Calculated properties

gallium monoarsenide, H–S complex (Hᵢ–S(As)), charge +1, spin 1/2, about C3v symmetry, nucleus: S with 1 H at 1.60 Å and 3 Ga at 2.45 Å, part of the defect and with the most spin
functional: r²SCAN on HSE06 geometries
remark: this charge is never the stable one; the isotropic part lacks core polarization
isotropic hyperfine parameter a for ³³S: 91.9 MHz
b(³³S) [A∥ = a + 2b]: 31.3 MHz

cubic diamond (carbon), H–S complex (Hᵢ–S(C)), charge 0, spin 1/2, about Cs symmetry, nucleus: S with 1 H at 1.28 Å and 4 C at 1.71 to 1.78 Å, part of the defect and with the most spin
functional: r²SCAN on HSE06 geometries
remark: the isotropic part lacks core polarization
isotropic hyperfine parameter a for ³³S: 87.4 MHz
b(³³S) [A∥ = a + 2b]: 25.5 MHz

beta-gallium sesquioxide, S–C complex (S(O)–C(O)), charge +1, spin 1/2, on the O site with 3 Ga at a mean 1.91 Å and the O site with 3 Ga at a mean 1.91 Å, about C1 symmetry, nucleus: S with 1 C at 1.75 Å and 2 Ga at 2.23 to 2.35 Å, part of the defect, 1.75 Å from the atom with the most spin
functional: hybrid DFT (HSE06)
remark: this charge is never the stable one; the isotropic part lacks core polarization
isotropic hyperfine parameter a for ³³S: -1.41 MHz
b(³³S) [A∥ = a + 2b]: 11.2 MHz

zinc monoxide, vacancy–S complex (V(Zn)–S(O)), charge +1, spin 1/2, about C1 symmetry, nucleus: S with 1 O at 1.63 Å and 2 Zn at 2.42 to 2.69 Å, part of the defect and with the most spin
functional: hybrid DFT (HSE06)
remark: the isotropic part lacks core polarization
isotropic hyperfine parameter a for ³³S: 101 MHz
b(³³S) [A∥ = a + 2b]: 51.2 MHz